Simulation summary

compound; space group; case; theory; remark; E_surf [J m⁻²]
Cu₄Zn; I4/mmm, No. 139; (001)-oriented surface; r²SCAN+rVV10; -; 1.80
RbSnP; P63mc; (21-30) surface; DFT (r2SCAN); -; 0.45
RbMgWN₃; Cmcm, No. 63; (010)-oriented surface; r²SCAN+rVV10; -; 0.98
InAlO₃; P6₃mc, No. 186; (101̄0)-oriented surface; DFT (r2SCAN); -; 1.44
Ta₇MoSi₁₆; P222, No. 16; (111)-oriented surface; DFT (r2SCAN); -; 1.99
ScAlO3; P63cm; (11-20) surface; DFT (r2SCAN); -; 1.23
Cu₃Ga₃Te₄Se₂; C2, No. 5; (701̄)-oriented surface; r²SCAN+rVV10; -; 0.54
β-SO₃; P2₁/c, No. 14; (100)-oriented surface; DFT (r2SCAN); -; 0.03
Cs₃Cu₆Ti₂ReTe₄Se₈; P1, No. 1; (001)-oriented surface; DFT (r2SCAN); -; 0.18
Sr12Ti10GeSiO36; P2/m; (001) surface; DFT (r2SCAN); -; 1.26
Hf2Zr4SiBr12; P-1; (-111) surface; r²SCAN+rVV10; perhaps lowered by a distortion; 0.32
Os₂GeSi₂; Pbcn, No. 60; (110)-oriented surface; DFT (PBEsol); may be polar; 2.05